LiTlHgSe2 (lithium thallium mercury selenide) (space group I-4m2) | r²SCAN | density: 7.39 g/cm³ | energy above competing phases: 32 meV/atom | cohesive energy: 2.49 eV/atom
orthorhombic Cu3YBa2O7 | r²SCAN | density: 6.43 g/cm³ | energy above competing phases: 9 meV/atom | cohesive energy: 5.12 eV/atom | states at Fermi level: 0.19 per eV per atom [experiment: density = 6.383 g/cm³ (theoretical density from x-rays, x-ray density)]
MnPdCl6 (manganese palladium chloride) (space group R-3) | r2SCAN+U | density: 3.51 g/cm³ | energy above competing phases: 40 meV/atom
sulvanite NbCu3S4 (space group P-43m) | r2SCAN+rVV10 | density: 4.25 g/cm³ | energy above competing phases: -28 meV/atom | cohesive energy: 4.62 eV/atom
RbReNCl5 (space group I4/mmm) | r2SCAN+rVV10 | density: 3.17 g/cm³ | cohesive energy: 3.70 eV/atom
Na3Ba2V2Se8 (sodium barium vanadium selenide) (space group P-4) | r²SCAN | density: 3.97 g/cm³ | energy above competing phases: 62 meV/atom | cohesive energy: 3.79 eV/atom
β-NiO2H (space group C2/m) | r²SCAN | density: 4.59 g/cm³ | energy above competing phases: 12 meV/atom | cohesive energy: 4.22 eV/atom [experiment: NiO2H (β): density = 4.62 g/cm³ (powder, X-ray diffraction)]
Li2BeO2 (space group I-42d) | r²SCAN | density: 2.36 g/cm³ | cohesive energy: 4.92 eV/atom